We ran HSE06 on Se_O in wurtzite BeO (remark: the carriers may be the host's own; the host's gap may be too narrow) and found that its E(0/2−) - E_VBM is 8.76 eV and its E_CBM - E(0/2−) is 0.81 eV.
We ran PBEsol on HSE06 geometries on Lu_Hf in monoclinic HfO2 (charge +1, spin 1, about C1 symmetry, nucleus: O with 2 Hf at 2.10 to 2.27 Å and 1 Lu at 2.25 Å, 2.82 Å from the atom with the most spin) (remark: a lower, rearranged state exists) and found that its isotropic hyperfine parameter a for ¹⁷O is -11.7 MHz, its A_dip(¹⁷O) (A∥ = A_iso + 2A_dip) is -27.1 MHz, its quadrupolar coupling constant χ of oxygen-17 is -5.53 MHz and its local spin population from Voronoi analysis is 0.507 electrons.